Computed values

bare monoclinic-phase HfO₂ (001) substrate, surface Hf atom (bonded to 4 O, and to O of the adsorbate; 0.8 Å below the adsorbate-free surface's top heavy atom) beside intact adsorbed MoO2Cl2, 0.95 nm⁻² coverage; r²SCAN ΔSCF on r²SCAN+rVV10 geometries (remark: its lab check passed, but had no case like this; the surface is metastable, as it has a lower form; partly dissociated, with a bond stretched by over 18%; at best metastable, as a reacted form is lower; a bond of the surface opens; less sure for a transition metal in a compound); Hf 4f7/2 binding energy shift relative to the substrate peak -0.13 eV; initial-state contribution to the Hf 4f7/2 core-level shift relative to the substrate peak -0.30 eV; Hf 4f7/2 core-level shift from the substrate line (final-state part only) 0.17 eV